Computed values

1. rhombohedral InZn3ScO6 in R3m, neutral V_Zn (site 3 of 3), 33-atom cell: PBEsol net μ_spin per cell 1.998 μB, maximum site-projected spin moment 0.194 μB